Within r²SCAN, orthorhombic ordered AlP$_{0.25}$As$_{0.5}$Sb$_{0.25}$ (Amm2) is found to have an a of 4.067 Å, a b of 8.139 Å and a lattice parameter c of 11.51 Å.
Within r²SCAN, orthorhombic HfInCuSe$_4$ (Imma) is found to have an a of 7.649 Å, a b of 7.765 Å and a lattice parameter c of 11.20 Å.
Within r²SCAN, a Se-on-P substitution (site 2 of 2) in monoclinic Sc$_8$P$_3$S$_4$ (C2/m) (1 out of 6) is found to have an a of 10.45 Å, a b of 10.47 Å, a lattice parameter c of 7.386 Å, an average distance from the dopant site to its 6 nearest neighbors of 2.699 Å and a relative change in volume per atom of 0.740 %.
A Nb-on-Sn substitution in tetragonal cobalt distannide (I4/mcm) (dopant: Nb, 25%) was studied in r²SCAN, where its a equals 6.174 Å, its lattice parameter c equals 5.440 Å, its average distance from the dopant site to its 15 nearest neighbors equals 3.098 Å and its relative change in volume per atom equals -4.130 %.